short-circuited W(110)/Hf0.5Zr0.5O2(001)/W(110) capacitor with a polar Pca2_1 film, abrupt-interface single-domain slab with 8 cation planes, ordered cation arrangement, film lattice imposed in plane on bcc W, zero of polarization at cubic fluorite, 1/2 O inserted at the top interface per topmost cation, P toward the top electrode / TASK on r2SCAN+rVV10 geometries (remark: not checked against measurements) / top-interface n-type SBH change from its stoichiometric value -0.54 eV
short-circuited Mo(110)/Hf0.5Zr0.5O2(001)/Mo(110) capacitor with a polar Pca2_1 film, 8 cation planes, ordered cation sublattice, film's in-plane lattice imposed on bcc Mo, abrupt monodomain model, top interface with La on all outermost cation sites and a deficit of 1/2 O per such site, P (from cubic fluorite) pointing toward the bottom interface / PBEsol on r2SCAN+rVV10 geometries (remark: not checked against measurements) / top-interface n-type SBH change from its stoichiometric value 0.60 eV
short-circuited Ru(0001)/Hf0.5Zr0.5O2(111)/Ru(0001) capacitor with a polar Pca2_1 film, 6 cation layers, ordered alloy, hcp Ru strained to match the film, abrupt interfaces, single domain, P referenced to cubic fluorite, 1/4 extra O per outermost cation at the top interface, P pointing away from that interface / RPBE on r2SCAN+rVV10 geometries (remark: not checked against measurements) / top-interface n-type SBH change from its stoichiometric value 0.08 eV